Computed values

Sr$_{2}$CoO$_{3}$Cl (No. 129), ferromagnetically ordered | r2SCAN+rVV10 (remark: doubtful: the run may have ended in a false, metastable or unconverged electronic or spin state) | theoretical band gap: 0.00 eV
LuVN$_{2}$ (No. 194) | PBEsol+DMFT | theoretical band gap: 0.00 eV
NbPd$_{6}$Cu (No. 65), ordered P4/mmm structure | hybrid DFT (HSE06) | theoretical band gap: 0.00 eV
Y$_{3}$ZrRh$_{4}$ (No. 123), -1% (001) biaxial strain | MS-B86bl | theoretical band gap: 0.00 eV
IrBi2 (C2/m) | hybrid DFT (HSE06) | theoretical band gap: 0.00 eV; vs observed: IrBi2 (phase not stated): band gap 0 eV (a metal, no gap)
CoNi$_{2}$InSb (No. 187), -1.5% axial strain in the [1-100] direction | OFR2 | theoretical band gap: 0.00 eV
Ir$_{2}$Co$_{3}$PtAl$_{2}$ (No. 47), +1% (001) biaxial strain | DFT (r2SCAN) | theoretical band gap: 0.00 eV
BaCuSO (Pmmm), -1.5% uniaxial strain along [001] | AM05 | theoretical band gap: 0.00 eV